Computed values

gas-phase protolysis RhCp(CO)2 + HI → RhI(CO)2 + CpH by transition-state theory with Eckart tunneling on ωB97M-V//ωB97X-D3(BJ) (remark: this method missed its lab check on rates) → log10 k at 100 °C (high-pressure limit, k in cm³ molecule⁻¹ s⁻¹) -27.0, log10 k at 200 °C (high-pressure limit, k in cm³ molecule⁻¹ s⁻¹) -24.3, log10 k at 300 °C (high-pressure limit, k in cm³ molecule⁻¹ s⁻¹) -22.5, log10 k at 400 °C (high-pressure limit, k in cm³ molecule⁻¹ s⁻¹) -21.2